Simulation summary

HSE06 on r²SCAN+rVV10 geometries predicts that P42/nmc-phase Hf0.5Zr0.5O2 whose cation sites are 3.12% Sr and whose O sites are 1.56% vacant, the vacancies compensating the dopant (ε_xx = ε_yy = -2% referred to the polar phase's (111) plane, this phase's own lowest-energy orientation, one SQS realization, Zr16Hf15SrO63) (remark: not checked against measurements; the tetragonal cell is distorted, and is tetragonal only on average) has a calculated band gap (counting any defect levels) of 5.46 eV. r²SCAN+rVV10//rev-vdW-DF2 gives CNH(ads) → CN(ads) + H(ads) on Al-terminated γ-TiAl(110) (remark: the same calculation in rev-vdW-DF2 missed its lab check; the slab's lower magnetic state isn't used) a forward activation barrier from the adsorbed reactant of 1.00 eV. CCSD(T)//ωB97X-D3(BJ) gives the gas-phase dissociative electron attachment e⁻ + isoprene → CH2CHCCH2⁻ + CH3 (parent molecule: 2-methyl-1,3-butadiene) (remark: not checked against measurements) a thermochemical threshold at 0 K of 3.16 eV. r²SCAN+rVV10 gives the removal of one surface atom as Cu(g) on Cu(110) + 2.8 I/nm² (adsorbed on the bare surface) (0.72 nm² surface cell) (remark: not checked against measurements; an upper bound) an E_removal (easiest site found, any ligands from the surface) of 4.42 eV.